PBEsol gives rhombohedral HgS5Zn4 (#160) a ΔE_f of -0.66 eV atom⁻¹.
r2SCAN gives trigonal S3SeSn2 (#156) (remark: doubtful: it includes the strain energy of another functional's geometry) a ΔE_f of -0.14 eV atom⁻¹.